## Hf4TaIr2Cu3Al2Sn3 (C2), neutral copper vacancy defect
DFT (r2SCAN) results
ΔM_tot per vacancy: 1 μB

## LiGdZn6Ni8(CN)32 (P222)
DFT (r2SCAN) results
remark: the magnetic order is undecided
largest local moment: 6.86 μB
saturation magnetic polarisation J_s: 0.06 T
FM stabilisation energy against the most favourable competing order: 0.0 meV per magnetic atom

## Cs6Pb5InBr18 (P-1)
HSEsol results
formation energy per atom: -1.4 eV/atom

## SiS (P21/c)
HSE06+D3 results
calculated VBM–CBM gap: 0.9 eV

## MgZn2TeSe2 (Cmc21)
r²SCAN+rVV10 results
net spin moment: 0.0 μB per atom

## Ta3Co2Si (Fd-3m)
DFT (r2SCAN) results
spin polarization P of the electric current (P < 0 for minority spin): -13 %
lowest Drude plasma frequency in any crystal direction: 1.77 eV
free-carrier plasma frequency along the direction where it is highest: 1.77 eV
resistivity–mean free path product: 26.7 10⁻¹⁶ Ω m²
minimum ρλ over the transport axes: 26.7 10⁻¹⁶ Ω m²
resistivity scaling figure of merit ρ_0 × λ (worst axis): 26.7 10⁻¹⁶ Ω m²

## ThPd2 (I4/mmm)
DFT (r2SCAN) results
shear modulus G: 50 GPa
modulus of elasticity: 133 GPa

## Co3SiN4 (Pmn21)
DFT (r2SCAN) results
shear modulus G: 61 GPa
modulus of elasticity: 164 GPa

## ordered Mg0.75Hg0.25SO4 (P-4m2)
DFT (r2SCAN) results
K_0: 87 GPa

## Mg2Fe3RhO8 (R-3m)
r²SCAN+U results
formation energy per atom: -2.0 eV/atom

## (01-12)-oriented MgHfGe3O9 surface (R-3)
DFT (r2SCAN) results
γ_surf: 1.6 J/m²

## Ni4O3 (P2/m), face: (1 1 0)
DFT (r2SCAN) results
remark: on (110)
potential of zero charge (r2SCAN): -1.21 V
area-specific electrochemical double-layer capacitance at the r2SCAN level: 12.4 μF/cm²

## MgFe5V6O24 (P1)
r²SCAN+U results
cell volume per atom: 13 Å^3/atom

## NaGe2N3 (Cmc21)
DFT (r2SCAN) results
cell volume per atom: 12 Å^3/atom

## Rb2Na (P63/mmc), (10-13) surface
r²SCAN+rVV10 results
remark: perhaps lowered by a distortion
γ_surf: 0.1 J/m²

## PbTa7O19 (P2)
hybrid DFT (HSE06) results
calculated VBM–CBM gap: 1.9 eV

## (010)-oriented BaPbS2 surface (P21/c)
DFT (r2SCAN) results
γ_surf: 0.2 J/m²

## Ni2Th7O12 (I4/mmm)
DFT (r2SCAN) results
shear modulus G: 62 GPa
modulus of elasticity: 166 GPa

## Mn2GeO6 (Pmma)
DFT (r2SCAN) results
shear modulus G: 131 GPa
modulus of elasticity: 335 GPa

## (210)-oriented ZrIrSi surface (Pnma)
DFT (r2SCAN) results
work function φ: 4.4 eV

## La5Ni2Pd2In (P2/m)
DFT (r2SCAN) results
cell volume per atom: 25 Å^3/atom

## TaAsO4 (I-4)
DFT (r2SCAN) results
formation energy per atom: -2.3 eV/atom

## Ti4Ta7WRe3Al (Fm-3m)
DFT (PBEsol) results
volumetric mass density: 14.24 g/cm³
ΔE vs. competing phases: 139 meV/atom
N(E_F): 1.31 per eV per atom

## SbO2(OH)·H2O (Pc)
hybrid DFT (HSE06) results
calculated smallest valence-to-conduction band separation at the same k-point: 4.42 eV

## TaMnAl5Si (P4/mmm)
DFT (r2SCAN) results
formation energy per atom: -0.2 eV/atom

## K2PdSiTe4 (I4/mcm)
r²SCAN+rVV10 results
formation energy per atom: -0.7 eV/atom

## Cu3(BO3)2 (I-4)
r²SCAN+U+rVV10 results
calculated VBM–CBM gap: 1.9 eV
lab value: Cu3(BO3)2 (P-1): band gap 2.16 eV

## L21 Co2NbGa
DFT (r2SCAN) results
volumetric mass density: 8.96 g/cm³
ΔE vs. competing phases: -107 meV/atom
atomisation energy per atom: 5.03 eV/atom
N(E_F): 0.20 per eV per atom

## Mg2ScSbN4 (P2/c)
r²SCAN+rVV10 results
volumetric mass density: 5.23 g/cm³
ΔE vs. competing phases: 28 meV/atom
atomisation energy per atom: 4.72 eV/atom

## NaCa13Cm(O2)15 (I4)
DFT (r2SCAN) results
formation energy per atom: -2.1 eV/atom

## Ag3Cl2F2 (P-1)
DFT (r2SCAN) results
elongation of the Wulff shape: 1.22
equilibrium crystal shape (ECS) flatness: 1.24
relative area of the most exposed facet family in the Wulff construction: 20 %
average surface energy of the equilibrium crystal shape: 0.23 J/m²
formation energy of a 5 nm nanoparticle: -0.897 eV/atom
ECS sphericity: 0.88

## MgBeTe2 (I-42d)
hybrid DFT (HSE06) results
net spin moment: 0.0 μB per atom